RuFeNiAl (#216)
functional: PBE
E_f: -0.31 eV per atom

GeSb2Se4 (R3m)
functional: LDA
E_f: -0.21 eV per atom

W3MoSi8 (#10)
functional: r2SCAN
E_f: -0.34 eV per atom

Mg2Co3Pt3C2 (#115)
functional: LAK
remark: doubtful: it includes the strain energy of another functional's geometry
E_f: -0.06 eV per atom